Computed values

crystal  space group  theory  electron effective mass [mₑ]
LiAlSe2  R3m  PBE  0.18